Compound	Theory	Remark	LO phonon at Γ [cm⁻¹]
brucite magnesium hydroxide	r2SCAN0	the highest of several in any direction	3978